First-principles data

According to r²SCAN+rVV10, CF4 adsorbed on bare bixbyite Y2O3(111) (coverage 0.52 per nm², intact) has a closest bonding distance of adsorbate F to surface Y of 2.78 Å and a largest Δd(C-F) on adsorption of -0.019 Å.